hybrid DFT (HSE06) run on In3AlAs4 (P-43m), Cr on Al's site, an ordered alloy (remark: this method missed its lab check) finished: highest stable charge = 1 e, lowest stable charge = -1 e
ωB97M-V//ωB97X-D3(BJ) run on reactant complex of the gas-phase reaction Ru(tmm)(CO)2 + Si(NH2)(OSiH3)3 → RuH(NHSi(OSiH3)3)(tmm)(CO)2, singlet; second reactant: a molecular model of an amino group on oxide; surface modeled: silicon oxynitride; tmm: trimethylenemethane (remark: not checked against measurements) finished: enthalpy at 298 K relative to the separated reactants = -118.9 kJ/mol